alpha-stannous oxide, ultrathin sheet, 2-layer stack / optB88-vdW / cleavage energy 0.47 J m⁻²
ordered PbSi1.25Ge0.75 in P3m1, trigonal / DFT-PBE / formation energy referenced to the P-6m2 phases of PbGe2 and PbSi2 18.32 meV atom⁻¹
PtPd3Si4 in Cmc21, orthorhombic / DFT (r2SCAN) / heat of formation -0.57 eV atom⁻¹
bismuth antimonide(11-20) surface in R3m, rhombohedral, d_slab = 6.7 Å / DFT-PBEsol / surface energy γ 0.51 J m⁻²
chalcopyrite copper indium sulfide(110) surface in I-42d, tetragonal, d_slab = 3.9 Å / DFT-PBE / surface energy γ 0.32 J m⁻²
Zn4Se2STe in Pm, monoclinic, neutral Te on the Se site (site 1 of 2), calculated in a cell of 32 atoms / DFT-PBEsol / mean outward displacement of first-shell atoms from the defect site 0.123 Å / largest host-atom relaxation distance 0.141 Å
titanium(IV) sulfide in P-3m1, trigonal, ultrathin sheet, 3-layer stack / PBE+D3(BJ) / WF 5.82 eV
Mg2HgZn2Te5 in R3m, rhombohedral / PET-OMat-S (machine-learned potential) / C44 13.04 GPa
cadmium silicon phosphide in P3m1, trigonal / DFT (LDA) / cell length a 3.834 Å / cell length c 6.522 Å
Zn3S2Se in R3m, rhombohedral / PBE0@PBE / theoretical largest eigenvalue gap in the neighborhood of the Fermi level 3.498 eV / theoretical E_gap (HOMO-LUMO) 3.498 eV
dinickel boride in I4/mcm, tetragonal / DFT-PBEsol / cell length a 4.920 Å / cell length c 4.208 Å / mass density 8.358 g/cm3 / average distance from each atom to its closest neighbor 2.108 Å / shortest interatomic distance 2.104 Å; vs expt.: a = 4.99, c = 4.244 Å (CuAl2 type), density = 7.9 g/cm³ (298 K)
β-Si3N4 in P63/m, (0001) surface, 7.3 Å film / DFT-PBE / ionization potential (IP) 5.76 eV